compound & space group & system & method & remark & result \\
\hline
rutile TiO$_2$ & - & Ti-site vanadium, charge -1, spin 1, about D2h symmetry, nucleus: V with 6 O at 2.00 to 2.01 Å, part of the defect and with the most spin & PBEsol on HSE06 geometries & transition-metal guests' couplings missed their lab check; the orbital term is left out, and may be large & isotropic ⁵¹V hyperfine coupling constant -87.9 MHz; dipolar ⁵¹V hyperfine coupling T (A∥ = a$_{iso}$ + 2T) 25.3 MHz \\
Pt(CH$_3$)$_2$(CO)$_2$(a) → Pt(CH$_3$)(CO)$_2$(a) + CH$_3$(a) on the platinum (111) surface & - & - & harmonic transition-state theory on rev-vdW-DF2 & this method missed its lab check on barriers; a ligand is bound by another atom than usual & 300 °C reverse rate constant per site at unit coverages, log10(k/s⁻¹) 3.7 \\
Cl-terminated Si(111) (one Cl per surface Si atom) & - & recoil ejection of Si from the surface, kick along the outward normal to the Si atom, which has 4 Si-Si bonds to the surface and lies 2.83 Å below the highest atom, 1.15 nm² cell at 0 K, one trajectory after a recoil of 14.1 eV & r²SCAN molecular dynamics & - & instantaneous restoring force experienced by Si at time 5.56 fs 3.52 eV/Å; instantaneous restoring force experienced by Si at time 11.5 fs 3.23 eV/Å; instantaneous restoring force experienced by Si at time 16.82 fs 4.06 eV/Å; instantaneous restoring force experienced by Si at time 23.93 fs 4.05 eV/Å; instantaneous restoring force experienced by Si at time 32.14 fs 2.00 eV/Å; instantaneous restoring force experienced by Si at time 39.62 fs 0.94 eV/Å \\
Ge$_4$SeS$_3$ & No. 2 & Ge-site Y (Y$_{\mathrm{Ge}}$), an ordered alloy, on the 2i site with 3 S neighbours at a mean 2.44 Å, with the pure elements as reservoirs & rev-vdW-DF2 with HSE06 band edges & not converged with the cell's size; not checked against measurements & formation energy (E$_F$ = E$_g$/2) -3.32 eV; stable charge state q at midgap E$_F$ 1 e \\